DFT results

1. amorphous SiO$_2$ surface with an OH density of 4.1 nm⁻², reaction O-H* + Y(MeCp)3 → O-Y(MeCp)2* + MeCpH (Y(MeCp)3 = tris(methylcyclopentadienyl)yttrium) at a full inhibitor layer of (dimethylamino)trimethylsilane (bound by SiMe3(NMe2) + H* → SiC3H9* + C2H7N; 2.8 per nm²), supercell area 1.45 nm², p$_{gas}$ = 10 Pa: transition-state theory on rev-vdW-DF2//r²SCAN+rVV10 (remark: not checked against measurements; a product has no bond to the surface, and might desorb; a spectator ligand has slipped on or left its metal; one patch of a glass that a learned potential made; other bonds change too; the slab has a lower form; with estimated vibrations) log10 of the net rate per site in s⁻¹, ignoring competing reactions (150 °C) -34.3, log10 of the net rate per site in s⁻¹, ignoring competing reactions (250 °C) -28.3, log10 of the net rate per site in s⁻¹, ignoring competing reactions (350 °C) -24.2
2. amorphous HfO$_2$ surface with an OH density of 6.7 nm⁻², trichloro(cyclopentadienyl)hafnium adsorbed on a full inhibitor layer of acetic acid (bound by AcOH + OH* → C2H3O2* + H2O; 6.7 per nm²), 1.19 nm² supercell: r²SCAN+rVV10 (remark: one patch of a glass that a learned potential made) shortest distance from the molecule's Hf to an inhibitor's O 2.17 Å, height of the precursor's Hf above the undisturbed layer's top heavy atom 1.3 Å, net Bader charge of the adsorbed molecule -0.06 e
3. bare TiN(100) surface, reaction Mo(CO)6 → Mo(CO)5* + CO* at a full inhibitor layer of octylphosphonic acid (bound by OctPO3H2 → PC8H18O3* + ½ H2; 5.0 per nm²), less one molecule per cell,, supercell area 1.78 nm², p$_{gas}$ = 10 Pa: transition-state theory on optB88-vdW//r²SCAN+rVV10 (remark: not checked against measurements; a surface atom is drawn up, over an unknown barrier; from a constrained structure, not a true saddle; its electronic state is in doubt; the final products' energy is unknown; with estimated vibrations) log10 of the net rate per site in s⁻¹, ignoring competing reactions (150 °C) -76.9, log10 of the net rate per site in s⁻¹, ignoring competing reactions (250 °C) -62.6, log10 of the net rate per site in s⁻¹, ignoring competing reactions (350 °C) -52.8
4. amorphous Al$_2$O$_3$ slab terminated by 7.2 F per nm², reaction F* + Hf(MeCp)2Me(OMe) → OMe* + Hf(MeCp)2MeF (Hf(MeCp)2Me(OMe) = methoxo(methyl)bis(methylcyclopentadienyl)hafnium), supercell area 2.22 nm², p$_{gas}$ = 10 Pa: transition-state theory on HSE06-D3(BJ)//r²SCAN+rVV10 (remark: r2SCAN+rVV10 missed its lab check on sticking probabilities; a higher saddle may lie on the way; one patch of a glass that a learned potential made; the slab has a lower form) Arrhenius activation energy of the reaction from the adsorbed state (250 °C) 1.23 eV, log10 of the rate constant of the reaction from the adsorbed state in s⁻¹ (250 °C) 0.3, log10 of the reverse rate constant in s⁻¹ (250 °C) 6.8, log10 of the reaction probability per collision (250 °C) -0.2